compound & symmetry & system & theory & remark & result \\
\hline
Ga2GeSiO7 & Cm & - & GGA-PBEsol & - & electron effective mass 0.32 electron masses \\
AgCuS & P4/nmm & - & DFT-LDA & doubtful & density of states within about 0.2 eV of the Fermi level 0.085 states/eV per atom \\
ordered Mg₀.₄Zn₀.₆Te & Imm2 & - & MACE-MPA-0 (machine-learned potential) & - & volume 31.7 Å³ per atom \\
GeNi₃Pt₃Si₂ & I4̄m2 & +0.75% biaxial strain parallel to (001) & GGA-PBEsol & - & density of states within about 0.2 eV of the Fermi level 0.345 states/eV per atom; energy relative to the unstrained cell 1.343 meV/atom; mean in-plane stress, positive in tension 1.762 GPa \\
Co5Ni2SiGe3 & P-6m2 & - & PET-OMat-S (machine-learned potential) & without LO-TO splitting & highest zone-center phonon 383 cm⁻¹ \\
SnCuO2 & - & sheet, +1.6% uniaxial strain along a shortest lattice vector, other dimensions held & GGA-PBE & - & energy relative to the unstrained cell 2.063 meV/atom; uniaxial stress, positive in tension 1.062 N/m \\
Hf₂NiSi₄Ti & Pm & - & GGA-PBE & - & formation energy -0.57 eV per atom \\
ordered In₀.₅Ga₀.₅As & P3m1 & constrained to the InGaP₂ lattice & GGA-PBE & without LO-TO splitting & highest zone-center phonon 277 cm⁻¹ \\
ordered Sr₀.₅Ca₀.₅FeO₃ & P4/mmm & -3% biaxial strain parallel to (100) & GGA-PBE & - & lattice constant c 7.397 Å; density 5.194 g/cm³; mean distance to the nearest neighbour 2.021 Å; shortest distance from Ca to its first shell of neighbours 2.570 Å; longest distance from Ca to its first shell of neighbours 2.694 Å; strain normal to the (100) plane 2.423 % \\
FeS & P4/nmm & - & DFT-LDA & - & density of states within about 0.2 eV of the Fermi level 0.503 states/eV per atom; mean Fermi velocity 3.240 10⁵ m/s \\
ordered AlAs₀.₅Sb₀.₅ & P4̄m2 & constrained to the Ga₂AsSb lattice & PBE0 & - & theoretical smallest direct gap 2.604 eV \\
Ba₃Mo₂O₇ & I4/mmm & - & PET-OMat-S (machine-learned potential) & without LO-TO splitting & highest zone-center phonon 552 cm⁻¹ \\